With r²SCAN, we obtain for Ar bound to the Al vacancy in Al1 Os1 in Pm3̄m (Ar coordination: 7 Al + 4 Os, one Os atom shifted from Os site to Al site) a Bader charge on Ar of -0.30 e and an argon atomic volume V from Bader partitioning of 14.9 Å³.